Computed values

Meep, on r²SCAN+U with the gap of HSE06 run on zircon-type lutetium vanadate [#141] finished: 193 nm extinction ratio as a wire-grid polarizer = 22.1 dB, wire-grid polarizer transmittance at 193 nm = 34 %